First-principles data

Compound	Symmetry	System	Theory	Result
SnSi3C4	P3m1	In-for-Sn substitution (In_Sn), substituted fraction x = 1/4	DFT-PBEsol	computed width of the largest electronic gap close to EF 0.769 eV; computed energy gap between occupied and unoccupied states 0.000 eV
Zr2TiPtSi4	Pm	neutral Pt-on-Si antisite defect (Pt_Si) (next to 2 Pt, 3 Si, 1 Ti and 4 Zr), 32-atom cell, chemical potentials of the pure elements	PET-OMat-S (machine-learned potential)	defect formation enthalpy ΔHf -0.97 eV